First-principles data

According to r2SCAN, Zr2Fe3Pd (space group R-3m, #166) has a largest atomic moment of 2.63 μB, a magnetisation of 0.00 T, a size of the spin polarisation at Fermi level of 0.00 % and a lead of parallel spins over the best other order of -54 meV per magnetic atom.